Simulation summary

## BaCuAgSnS3Se (space group P1)
PBEsol+D3(BJ) results
remark: doubtful: it includes the strain energy of another functional's geometry
energy of mixing from BaAg2SnS3Se and BaCu2SnS3Se in the P1 structure: 5.721 meV/atom